a free-standing (11-20) film of 3 cation layers cut from α (corundum, R-3c) Ga2O3, indexed on a 5.0 × 5.0 × 13.4 Å cell, bare
functional: r2SCAN+rVV10
remark: not checked against measurements; it may have no barrier to the lower form; only metastable
effective co-ordination number of cation layer 1, counting inwards from each face and averaging the two: 4.5
effective co-ordination number of cation layer 2, counting inwards from each face and averaging the two: 5.4